- pristine (100) surface of TiN, tricarbonyl(trimethylenemethane)ruthenium adsorbed on a full inhibitor layer of octylphosphonic acid (bound by OctPO3H2 → PC8H18O3* + ½ H2; 5.0 per nm²), less one molecule per cell,, lateral cell area 1.78 nm², under 10 Pa of gas: transition-state theory on rev-vdW-DF2//r2SCAN+rVV10 (remark: not checked against measurements; its electronic state is in doubt; with estimated vibrations) log10 θeq of the intact molecule at 250 °C, neglecting reactions -10.2
- bare (111) face of copper, tricarbonyl(1,3-cyclohexadiene)ruthenium adsorbed on a full inhibitor layer of acetic acid (bound by AcOH → C2H3O2* + ½ H2; 6.7 per nm²), lateral cell area 1.48 nm², under 10 Pa of gas: transition-state theory on optB88-vdW//r2SCAN+rVV10 (remark: not checked against measurements; with estimated vibrations) log10 θeq of the intact molecule at 250 °C, neglecting reactions -10.1
- amorphous HfO2 with 6.7 OH per nm², tetrakis(dimethylamido)hafnium adsorbed on a full inhibitor layer of (3-aminopropyl)triethoxysilane (bound by APTES + H* → SiC7H18NO2* + C2H6O; 1.7 per nm²), less one molecule per cell,, 1.19 nm² cell, gas at 10 Pa: transition-state theory on rev-vdW-DF2//r2SCAN+rVV10 (remark: not checked against measurements; one patch of a glass that a learned potential made; the reference layer relaxed to a lower form; with estimated vibrations) log10 θeq of the intact molecule at 250 °C, neglecting reactions -6.9
- bare (110) face of tungsten, tricarbonyl(cycloheptatriene)molybdenum adsorbed on a full inhibitor layer of pyridine (bound by pyridine → C5H4N* + ½ H2; 4.7 per nm²), lateral cell area 1.48 nm², under 10 Pa of gas: transition-state theory on optB88-vdW//r2SCAN+rVV10 (remark: not checked against measurements; with estimated vibrations) log10 θeq of the intact molecule at 250 °C, neglecting reactions -7.6
- non-crystalline SiO₂ with 4.1 surface OH groups per square nanometer, HfCl4 adsorbed on a full inhibitor layer of (tert-butyl)(dimethylamino)dimethylsilane (bound by SiMe2(tBu)(NMe2) + H* → SiC6H15* + C2H7N; 2.1 per nm²), lateral cell area 1.45 nm², under 10 Pa of gas: transition-state theory on r2SCAN+rVV10 (remark: not checked against measurements; one patch of a glass that a learned potential made; the slab has a lower form; with estimated vibrations) log10 θeq of the intact molecule at 250 °C, neglecting reactions -6.1